Computed values

[RPBE on r2SCAN geometries] trigonal divanadium nitride (V₂N) (P3̄1m), solute Os atoms, chemical potentials bounded by the elemental phases or spontaneous vacancy formation, competing compounds not considered (remark: not checked against measurements): equilibrium activation energy of diffusion as an interstitial, from its most stable site (V-rich) = 5.07 eV, equilibrium activation energy of diffusion as an interstitial, from its most stable site (N-rich) = 6.34 eV
[r²SCAN] orthorhombic titanium disilicide (TiSi₂) (Fddd), solute Re atoms, chemical potentials bounded by the elemental phases or spontaneous vacancy formation, competing compounds not considered (remark: not checked against measurements): equilibrium activation energy of diffusion as an interstitial, from its most stable site (Ti-rich) = 3.33 eV, equilibrium activation energy of diffusion as an interstitial, from its most stable site (Si-rich) = 4.91 eV